- V₂RhPt₈ in C2/m: r2SCAN meta-GGA plasma energy 3.49 eV, Fermi-surface rms average of v_F 2.67 ×10⁵ m/s, figure of merit ρ_0λ 12.2 ×10⁻¹⁶ Ω m², smallest principal plasma frequency 2.91 eV, largest principal plasma frequency 3.84 eV, electrical resistivity times electron mean free path (ρ·λ) for transport along the best axis 10.5 ×10⁻¹⁶ Ω m²
- Cs₂NpCl₄F₂ in I4/mmm: r2SCAN+U ΔE_f -2.71 eV atom⁻¹